| crystal | space group | functional | result |
|---|---|---|---|
| Ca2SeS | Pmmn | r2SCAN | V/N 24.9 Å^3/atom |
| TiTlLi2CsO4 | Ima2, #46 | r2SCAN+rVV10 | shear modulus 24 GPa; Young's modulus (Y) 60 GPa |
| V2Ag3O8 | P-1, #2 | r2SCAN+U | shear modulus 18 GPa; Young's modulus (Y) 48 GPa |
| Ca2Li3PN4 | C2/m, #12 | DD-RSH-CAM | calculated energy band gap 3.97 eV |